In-Ga-Zn oxide (amorphous, 2:1:3 metal atomic ratio), O atom (bonded to 1 Ga and 3 Zn; to 1 In, 1 Ga and 2 Zn without the defect; 1.94 Å from the defect) at an O vacancy with two H 3.6 and 3.9 Å away (charge +2; as one H on metal and a hydroxyl; the missing O was bonded to 1 In and 3 Zn; the metals nearest to the vacant site are Zn at 1.7 Å, Zn at 2.2 Å, Zn at 2.2 Å, In at 2.5 Å and Zn at 3.0 Å)
functional: r2SCAN meta-GGA
remark: such values missed their lab check; a learned potential made the glass
¹⁷O quadrupolar coupling constant C_Q: 2.18 MHz
electric-field-gradient (EFG) asymmetry η: 0.41

amorphous GaZnO_x (Ga/Zn = 1/2), O atom (bonded to 1 Ga and 3 Zn; 2.96 Å from the defect) at an O vacancy (charge +2; the missing O was bonded to 1 Ga and 2 Zn; nearest metals Zn at 2.3 Å, Zn at 2.6 Å, Ga at 2.9 Å, Zn at 3.1 Å and Zn at 3.1 Å)
functional: r2SCAN meta-GGA
remark: not checked against measurements; a learned potential made the glass; without the cell's charged background, about 0.2 eV higher per unit of positive charge; with the core hole its sign may differ
initial-state oxygen 1s core-electron binding energy minus its mean value in the film without defects: 0.30 eV
initial-state oxygen 1s core-electron binding energy minus that of the same atom without the defect: 0.03 eV

Cl adsorbed on clean ZrN(100), coverage 1.2 nm⁻², removal of one surface atom as ZrCl(g), 0.84 nm² supercell
functional: rev-vdW-DF2//r²SCAN+rVV10
remark: not checked against measurements; an upper bound
ΔE_removal at the most favorable site found, with any ligands drawn from the surface: 8.99 eV

NH2/H-terminated AlN(10-10) (one NH2 on each surface Al, one H on each surface N), band of the Al-N stretch of NH2 bonded to Al (2 modes per cell) at the reacting site before the step N-H* + SiMe3(NMe2) → N-SiMe3* + HNMe2, 0.9 nm² surface cell
functional: r²SCAN+rVV10
remark: not checked against measurements
IR intensity per cell from the dynamic dipole normal to the surface: 44 km/mol

Al8SbAs7 [F-43m], Pd on Al's site, an ordered alloy, on the 16e site with 3 As + 1 Sb neighbours at a mean 2.49 Å, with the pure elements as reservoirs
functional: HSE06 hybrid DFT
remark: a lower state may be missing; a hybrid suits this metal reservoir poorly; not checked against measurements
defect formation enthalpy with the Fermi energy at midgap: 1.97 eV
most stable charge state with the Fermi level at midgap: 0.00 e
formation energy E_f of the defect with charge 0 for a Fermi level at the top of the valence band: 1.97 eV
formation energy E_f of the defect with charge -1 for a Fermi level at the top of the valence band: 2.87 eV

bare β-Ga2O3(010), ordered monolayer of the sulfonic acid C12H26O3S (R-SO3H → RSO3* + H*, R = dodecyl, H* on a surface anion), 4.37 molecules per nm², 3 per cell
functional: rev-vdW-DF2
remark: this kind of calculation missed its lab check; such changes were mostly too negative
coating-induced work function change Δφ from the vacuum level shift under flat-band conditions: -1.25 eV

surface reaction SiCl4(ad) → SiCl3(ad) + Cl(ad) on the Si termination of tetragonal WSi2(112) in the presence of preadsorbed Si (14.5 atoms per nm²), supercell area of 1.24 nm²
functional: optB88-vdW//rev-vdW-DF2
remark: not checked against measurements; an adsorbed state may be short-lived; the surface itself rearranges; the search may have missed a lower arrangement of the layer
ΔE_r (each adsorbed species calculated separately): -2.08 eV

amorphous HfO2 surface at a coverage of 6.7 F atoms per nm², surface O atom (bonded to 3 Hf, and to Al of the adsorbate; 3.1 Å below the adsorbate-free surface's top heavy atom) beside intact adsorbed AlEt3, adsorption density 0.84 nm⁻²
functional: PBEsol ΔSCF on r²SCAN+rVV10 geometries
remark: its lab check passed, but had no case like this; one small patch, and a learned potential made the glass; the surface is metastable, as it has a lower form
O 1s core-level binding energy (CLBE, from the surface's pre-adsorption vacuum level, aligned to one measured peak): 536.56 eV
ΔBE(O 1s) vs. the substrate peak: 0.78 eV